Calculated properties

r²SCAN+rVV10 run on amorphous HfO2 with 6.7 OH/nm², reaction O-H* + Hf(MeCp)2Me2 → O-Hf(MeCp)2Me* + CH4 (Hf(MeCp)2Me2 = dimethylbis(methylcyclopentadienyl)hafnium) at a full inhibitor layer of bis(dimethylamino)dimethylsilane (bound by SiMe2(NMe2)2 + H* → SiC4H12N* + C2H7N; 1.7 per nm²), less one molecule per cell,, 1.19 nm² cell (remark: one patch of a glass that a learned potential made) finished: QTAIM charge of the reacting O atom at the transition state = -1.32 e, QTAIM charge of the reacting H atom at the transition state = 0.41 e, QTAIM charge of the reacting Hf atom at the transition state = 2.19 e, QTAIM charge of the reacting C atom at the transition state = -0.47 e
PBE0-D3(BJ) run on gas-phase reaction SiH3(OiPr) → SiH4 + Me2CO finished: absolute value of the TS imaginary frequency = 746 1/cm, transition-state C-H bond length (bond being broken) = 1.503 Å, transition-state Si-O bond length (bond being broken) = 2.026 Å, r‡(Si···H), forming = 1.597 Å